Simulation summary

According to DFT (r2SCAN), the In3Re/a-SiO2 interface (remark: a learned potential made the glass) has an EWF of 4.100 eV, an electrode work function (WF) after interface cleavage of 4.126 eV and an unrelaxed work of separation of 0.157 J m⁻².

At the DFT (r2SCAN) level, crystalline NiOs on amorphous HfO2 with 2 O/nm² between them (remark: a learned potential made the glass; this method failed its lab check) shows an EWF of 4.889 eV.

At the DFT (r2SCAN) level, the crystalline IrMo/a-Al2O3 interface, with 7 O/nm² at the interface (remark: a learned potential made the glass; this method failed its lab check) shows an EWF of 5.880 eV.

At the DFT (r2SCAN) level, the crystalline Ru3Ti/a-HfO2 interface, with 7 O/nm² at the interface (remark: a learned potential made the glass; this method failed its lab check) shows an EWF of 4.790 eV.